With r2SCAN+rVV10, we obtain for C13H11N3O3 (space group Pc) a K/G of 3.05, a longitudinal sound velocity of 3.78 km s⁻¹, a shear-wave speed cs of 1.80 km s⁻¹, an average speed of sound of 2.03 km s⁻¹, a Debye temperature θD of 287 K and a κL,min of 0.93 W/m-K.